Simulation summary

Task: estimate the DFT (r2SCAN) result for Ba2Au5Al5 (Amm2).
Answer: optical reflectivity R at 450 nm 55 %, optical reflectivity R at 550 nm 54 %, optical reflectivity R at 633 nm 56 % and optical reflectivity R at 650 nm 56 %

Q: What does DFT (r2SCAN) give for Y2MgNi (P4/mmm) (remark: metallic, and in good metals electrons carry most of the heat)?
A: The Pugh's ratio B/G is 2.09, the longitudinal sound velocity is 4.45 km s⁻¹, the transverse sound velocity is 2.40 km s⁻¹, the average sound velocity is 2.68 km s⁻¹, the θ_D is 279 K and the minimum lattice thermal conductivity is 0.63 W/(m·K).

Task: estimate the DFT (r2SCAN) result for Gd2Co7 (P63/mmc).
Answer: saturation magnetic polarisation J_s 0.38 T and spin polarization P at the Fermi energy 68 %
When Gd2Co7 (phase not stated) is measured, the saturation moment per atom is 0.267 μB (4.2 K, crystalline compound).

Q: What does r2SCAN+rVV10 give for AgCdBr4 (P2/m)?
A: The Ag 4d orbital occupancy per atom is 9.6, the band center ε_4d − E_VBM of occupied Ag states is -3.32 eV, the Cd 4d orbital occupancy per atom is 10, the band center ε_4d − E_VBM of occupied Cd states is -7.44 eV, the Br 4p orbital occupancy per atom is 5.5 and the band center ε_4p − E_VBM of occupied Br states is -2.02 eV.

Task: estimate the DFT (r2SCAN) result for Y2IrB6 (Pbam).
Answer: Y 4d orbital occupancy per atom 2.1, Y 4d-band center vs. E_F (occupied states) -4.24 eV, Ir 5d orbital occupancy per atom 7.6, Ir 5d-band center vs. E_F (occupied states) -4.54 eV, B 2p orbital occupancy per atom 2.5 and B 2p-band center vs. E_F (occupied states) -4.87 eV

Q: What does DFT (r2SCAN) give for YPd6Cu (P4/mmm)?
A: The ΔH_f is -0.44 eV per atom.

Task: estimate the DFT (r2SCAN) result for Y4Co3Ge8 (Pmm2).
Answer: elastic constant C11 181 GPa, elastic constant C12 56.7 GPa, elastic constant C13 78.4 GPa, elastic constant C22 172 GPa, elastic constant C23 68.2 GPa and elastic constant C33 154 GPa

Task: estimate the DFT (r2SCAN) result for Cs2ThBr5Cl (I4mm).
Answer: r2SCAN gap without SOC 4.50 eV

Task: estimate the DFT (r2SCAN) result for Ba2YZrO6 (Fm-3m).
Answer: optical reflectivity R at 450 nm 9 %, optical reflectivity R at 550 nm 7 %, optical reflectivity R at 633 nm 7 % and optical reflectivity R at 650 nm 6 %

Task: estimate the r2SCAN+rVV10 result for Cs3DyEr2Te6 (C2/m).
Answer: conduction-band effective mass along b 0.39 m_0, electron m* (∥ a) 0.40 m_0 and m_e* (⊥ ab) 0.58 m_0

Task: estimate the r2SCAN+rVV10 result for K2Bi2US6 (C2/m).
Answer: E_hull 9 meV atom⁻¹, E_coh 4.03 eV per atom, density ρ 4.85 g/cm³ and formation energy per atom including spin-orbit coupling -1.108 eV per atom

Q: What does r2SCAN+U+rVV10 give for Fe3Cl8 (C2/m)?
A: The electron effective mass m_e* at 19° to [101] is 28 m_0 and the conduction-band effective mass along b is 48 m_0.

Q: What does DFT (r2SCAN) give for Sc2Ir3In (P-3m1)?
A: The shortest Sc–Ir bond length is 2.74 Å and the shortest Ir–In bond length is 2.78 Å.

Task: estimate the r2SCAN+rVV10 result for K3Ce3MgS8 (R-3m).
Answer: K 3p orbital occupancy per atom 6.0, K 3p-band center vs. E_F (occupied states) -13.75 eV, Ce 5d orbital occupancy per atom 2.0, Ce 4f orbital occupancy per atom 1.0, Ce 4f-band center vs. E_F (occupied states) -1.22 eV and S 3p orbital occupancy per atom 4.8

Task: estimate the r2SCAN+rVV10 shifted to the HSE06 gap result for Na2PtBr6 (R-3).
Answer: index of refraction at 589 nm for light polarized perpendicular to the c-axis 2.33 and refractive index n_c at 589 nm 2.38

Task: estimate the r2SCAN+U result for Mg3FeCr8O16 (P1).
Answer: elastic constant C11 293 GPa, elastic constant C12 139 GPa, elastic constant C13 125 GPa, elastic constant C22 306 GPa, elastic constant C23 126 GPa and elastic constant C33 317 GPa

Task: estimate the DFT (r2SCAN) result for CaMgSn6 (P4/mmm).
Answer: lightness (L*) 94, redness (a*) -1, b* value 4 and C* 4

Q: What does hybrid DFT (HSE06) give for Cd3SeS2 (Fdd2)?
A: The calculated smallest direct gap is 1.89 eV and the calculated band gap with SOC is 1.84 eV.

Task: estimate the DFT (r2SCAN) result for Zr2NbSi2 (P4/mbm).
Answer: density of states at the Fermi level 0.36 per eV per atom

Task: estimate the r2SCAN+rVV10 result for Rb6I3Br2Cl (C2/m).
Answer: Cl quadrupolar coupling magnitude 1.22 MHz and highest Cl NQR frequency 0.664 MHz

Q: What does r2SCAN+rVV10 give for C10H18AgN3O6 (P-1)?
A: The elastic constant C45 is 2.6 GPa, the elastic constant C46 is 2.1 GPa and the elastic constant C56 is 4.4 GPa.

Q: What does DFT (r2SCAN) give for KZnP (P63/mmc)?
A: The electric field gradient V_zz at K is -1.91 ×10²¹ V/m², the EFG asymmetry parameter η at the K site is 0.00, the K quadrupolar coupling magnitude is 2.79 MHz, the highest K NQR frequency is 1.40 MHz, the electric field gradient V_zz at Zn is 14.4 ×10²¹ V/m² and the EFG asymmetry parameter η at the Zn site is 0.00.

Task: estimate the r2SCAN+rVV10 result for CsNaTl2I4 (P2/m).
Answer: average atomic basin volume of cesium from Bader analysis 38.5 Å³, average atomic basin volume of sodium from Bader analysis 11.9 Å³, average atomic basin volume of thallium from Bader analysis 35.0 Å³ and average atomic basin volume of iodine from Bader analysis 57.1 Å³

Q: What does DFT (r2SCAN) give for AgCrTeO6 (Cc)?
A: The first-order pressure coefficient of the electronic gap is 15.4 meV/GPa, the calculated volumetric deformation potential of the energy gap is -1.39 eV, the calculated slope of the minimum direct gap vs. ln(V/V_0) is -1.08 eV, the logarithmic volume derivative of the magnetic moment is -0.26 and the inverse volume compressibility is 90.3 GPa.